formula & case & method & remark & initial-state Bader charge of Hf (no core hole) [e] & Bader charge of Hf with the core hole (hole charge included) [e] \\
\hline
HfO$_{2}$(001) (monoclinic, clean surface) & surface Hf atom (bonded to 5 O, and to O of the adsorbate; 0.8 Å below the adsorbate-free surface's top heavy atom) beside reacted O3 (split into O2 (on Hf) and O (on Hf and O)), adsorbed at a surface density of 0.95 × 10¹⁴ per cm² & r²SCAN on r²SCAN+rVV10 geometries & the surface is metastable, as it has a lower form; other products may be lower & 2.53 & 2.66 \\